Simulation summary

According to DFT-r2SCAN, ZrIn3 [#139] has a Zr 4d contribution to N(E_F) in states per eV per Zr atom of 0.65, an In 5s contribution to N(E_F) in states per eV per In atom of 0.039 and an In 5p contribution to N(E_F) in states per eV per In atom of 0.11. At the DFT-r2SCAN level, Nb14MoIn [P4/mmm] shows a Nb 4d contribution to N(E_F) in states per eV per Nb atom of 1.06, a Mo 4d contribution to N(E_F) in states per eV per Mo atom of 0.73, an In 5s contribution to N(E_F) in states per eV per In atom of 0.077 and an In 5p contribution to N(E_F) in states per eV per In atom of 0.35. At the r²SCAN+rVV10 level, La2GeSe [#59] shows a La 5d contribution to N(E_F) in states per eV per La atom of 0.12, a La 4f contribution to N(E_F) in states per eV per La atom of 0.027, a Ge 4s contribution to N(E_F) in states per eV per Ge atom of 0.001, a Ge 4p contribution to N(E_F) in states per eV per Ge atom of 0.25 and a Se 4p contribution to N(E_F) in states per eV per Se atom of 0.025. According to DFT-r2SCAN, Pt5InGa [#123] has a Pt 5d contribution to N(E_F) in states per eV per Pt atom of 0.65, an In 5s contribution to N(E_F) in states per eV per In atom of 0.18, an In 5p contribution to N(E_F) in states per eV per In atom of 0.17, a Ga 4s contribution to N(E_F) in states per eV per Ga atom of 0.046 and a Ga 4p contribution to N(E_F) in states per eV per Ga atom of 0.38.